Computed values

We ran DFT (PBE) on a sheet of ordered Mo0.5W0.5S2 and found that its ionization potential is 5.83 eV. When Cd2SeTe (R3m) is calculated with SevenNet-l3i5 (machine-learned potential), the lowest optical phonon at the zone centre (negative if imaginary) is 29.37 cm⁻¹. When a sheet of ScSbSe3 is calculated with DFT (PBEsol), the electron affinity is 4.99 eV. We ran DFT (PBEsol) on LiRh2As (Fm-3m) (at 6 GPa) and found that its lowest optical phonon at the zone centre (negative if imaginary) is 189.2 cm⁻¹. We ran PET-MAD-S 1.6 (machine-learned potential) on InScAl2O6 (P21/c) (+1% biaxial strain in the (001) plane, other dimensions held) and found that its lowest optical phonon at the zone centre (negative if imaginary) is -74.90 cm⁻¹. We ran DFT (PBEsol) on CoSe (P63/mmc) (-2.4% uniaxial strain along [0001]) (remark: doubtful) and found that its mean Fermi velocity is 3.372 10⁵ m/s. We ran DFT (PBEsol) on HfSiC2 (P63mc) (at 2.5 GPa) and found that its lowest optical phonon at the zone centre (negative if imaginary) is 43.39 cm⁻¹. When YAl4N5 (I4/m) is calculated with DFT-LDA, the calculated smallest direct gap is 2.591 eV. When KCaCoF6 (P1) is calculated with PBE+U, the lattice constant a is 5.353 Å, the lattice constant b is 9.574 Å and the lattice constant c is 9.630 Å. When ordered Sc0.5In0.5N (P3m1) is calculated with GW (G0W0@PBE), the calculated smallest direct gap is 1.959 eV. When rock salt ZrC (Fm-3m) (under 15 GPa) is calculated with DFT (PBEsol), the calculated band gap is 0.00 eV. We ran r2SCAN meta-GGA on Na6SnWO8 (P2) (remark: doubtful: it includes the strain energy of another functional's geometry) and found that its energy of formation is -2.04 eV per atom.